{"formula": "B20 NiSi", "sg": "No. 198", "case": "+1.2% uniaxial strain along [111]", "xc": "AM05", "DOS near EF (about ±0.2 eV) [states/eV per atom]": 0.330, "energy difference ΔE with respect to the unstrained lattice [meV per atom]": 1.047, "tension-positive uniaxial stress [GPa]": 2.426}